Computed values

* BiCrSe3 (P21/m): r²SCAN+rVV10 ionization potential of the 2D sheet 5.63 eV, 1L electron affinity 4.98 eV, net magnetic moment of the monolayer 3 μB per formula unit, vertical distance between the top and bottom atoms of a layer 6.54 Å, strain ε of the layer when freed from the bulk 0.0 %, interlayer d-spacing of the bulk 9.47 Å
* BiSbI6 (C2, monoclinic): r²SCAN+rVV10 ionization potential of the 2D sheet 6.42 eV, 1L electron affinity 3.85 eV, vertical distance between the top and bottom atoms of a layer 3.59 Å, interlayer d-spacing of the bulk 6.99 Å, minimum interatomic separation between neighbouring layers 4.18 Å
* InICl2 (P-1, triclinic): r²SCAN+rVV10 ionization potential of the 2D sheet 7.35 eV, 1L electron affinity 4.08 eV, vertical distance between the top and bottom atoms of a layer 3.47 Å, interlayer d-spacing of the bulk 6.48 Å, minimum interatomic separation between neighbouring layers 3.86 Å
* AuRhCl4 (C2/c): r²SCAN+rVV10 ionization potential of the 2D sheet 6.84 eV, 1L electron affinity 4.78 eV, vertical distance between the top and bottom atoms of a layer 5.11 Å, interlayer d-spacing of the bulk 8.12 Å, minimum interatomic separation between neighbouring layers 3.28 Å